First-principles data

When ordered Sn₀.₄Ge₀.₆Se₀.₄S₀.₆ in Cm is calculated with PBEsol, the calculated density is 5.264 g/cc, the nearest-neighbor distance averaged over all atoms is 2.600 Å, the a-axis length is 12.49 Å, the length of lattice vector b is 5.636 Å, the lattice parameter c is 8.826 Å and the angle β between the conventional lattice vectors a and c is 133.9 degrees.
We ran r2SCAN+D3(BJ) on ordered GeS₁.₇₅Te₀.₂₅ in Pm and found that its calculated density is 4.227 g/cc, its nearest-neighbor distance averaged over all atoms is 2.424 Å, its a-axis length is 6.029 Å, its length of lattice vector b is 3.423 Å, its lattice parameter c is 12.23 Å and its angle β between the conventional lattice vectors a and c is 90.32 degrees.
We ran r2SCAN on ZnSc₂Zr₃ in P4/mmm and found that its calculated density is 5.402 g/cc, its nearest-neighbor distance averaged over all atoms is 3.056 Å, its a-axis length is 3.192 Å, its lattice parameter c is 12.94 Å and its mean distance d_avg of the 12 nearest atoms from the Sc site is 3.217 Å.
We ran r2SCAN on WTaB in Cmcm and found that its calculated density is 16.22 g/cc, its nearest-neighbor distance averaged over all atoms is 2.253 Å, its a-axis length is 3.252 Å, its length of lattice vector b is 14.91 Å, its lattice parameter c is 3.170 Å and its mean distance d_avg of the 6 nearest atoms from the Ta site is 2.406 Å.
When AlCu₂PdPt₂Ti₃ in Amm2 is calculated with r2SCAN, the calculated density is 10.02 g/cc, the nearest-neighbor distance averaged over all atoms is 2.606 Å, the a-axis length is 2.803 Å, the length of lattice vector b is 12.82 Å, the lattice parameter c is 7.328 Å and the mean distance d_avg of the 12 nearest atoms from the Cu site is 2.748 Å.
We ran r2SCAN on YKO₂ in P6₃/mmc and found that its calculated density is 4.147 g/cc, its nearest-neighbor distance averaged over all atoms is 2.425 Å, its a-axis length is 3.451 Å, its lattice parameter c is 12.42 Å and its mean distance d_avg of the 6 nearest atoms from the Y site is 2.303 Å.
When Lu2BiPO6 in R3m is calculated with r2SCAN, the calculated density is 6.887 g/cc, the nearest-neighbor distance averaged over all atoms is 1.926 Å, the a-axis length is 6.011 Å, the lattice parameter c is 15.86 Å and the mean distance d_avg of the 3 nearest atoms from the P site is 1.657 Å.
When MgBa₂S₂Br₂ in I4/mmm is calculated with r2SCAN, the calculated density is 4.225 g/cc, the nearest-neighbor distance averaged over all atoms is 2.829 Å, the a-axis length is 4.961 Å, the lattice parameter c is 16.70 Å and the mean distance between the Br site and its first-shell neighbors is 3.000 Å.